Q: What does r²SCAN give for Cr at the Σ9 (221)[1-10] symmetric tilt grain boundary in bcc Mo (substituting on the most open Mo site, one solute atom per 0.89 nm²) (remark: this method missed its lab check)?
A: The segregation energy relative to a substitutional site in bulk Mo (negative = favorable segregation) is -0.12 eV.